Q: What does r2SCAN give for the (10-2) facet of HfTa3N6 (space group P21/m)?
A: The surface energy γ is 1.47 J/m2.

Q: What does r2SCAN give for the (100) surface of Ni5Os2 (space group C2/c) (no spin)?
A: The surface energy γ is 2.65 J/m2.

Task: estimate the r²SCAN+rVV10 result for the (100) facet of Ag2GaTe3 (space group Imm2).
Answer: surface energy γ 0.33 J/m2

Q: What does r2SCAN give for the (0001) facet of ordered Ta0.5Nb1.5InC (space group P3m1)?
A: The surface energy γ is 1.86 J/m2.

Q: What does r²SCAN+rVV10 give for the (20-1) surface of InSb3Se6 (space group P21/m)?
A: The surface energy γ is 0.22 J/m2.

Q: What does r²SCAN+rVV10 give for the (31-1) facet of ordered Sr0.75Ca0.25TiO3 (space group C2)?
A: The surface energy γ is 1.45 J/m2.

Q: What does r2SCAN give for the (101) surface of Ga2AlAs3 (space group I-4m2) (remark: may be polar)?
A: The surface energy γ is 1.04 J/m2.

Task: estimate the r²SCAN+rVV10 result for the (112) facet of In4SnSb2Se (space group I-42m).
Answer: surface energy γ 0.56 J/m2

Task: estimate the r2SCAN result for the (011) surface of MgCrO4 (space group Cmcm) (no spin).
Answer: surface energy γ 0.55 J/m2

Task: estimate the r2SCAN result for the (114) facet of Mn2Fe3Al3 (space group Immm).
Answer: surface energy γ 1.73 J/m2

Q: What does r²SCAN+rVV10 give for the (201) facet of KPb4S5 (space group C2/m)?
A: The surface energy γ is 0.39 J/m2.

Q: What does r2SCAN give for the (10-11) facet of ScTaN2 (space group P63/mmc)?
A: The surface energy γ is 2.72 J/m2.

Task: estimate the r2SCAN result for the (301) surface of Zr10NiSnSb4 (space group I422) (no spin).
Answer: surface energy γ 1.55 J/m2

Q: What does r2SCAN give for the (010) facet of Cu6AgGa6 (space group Immm)?
A: The surface energy γ is 1.00 J/m2.

Q: What does r2SCAN give for the (11-21) surface of DyNiZn (space group P-62m) (no spin)?
A: The surface energy γ is 1.29 J/m2.

Q: What does r2SCAN give for the (111) facet of Sr2Ge3 (space group Cmcm)?
A: The surface energy γ is 0.53 J/m2.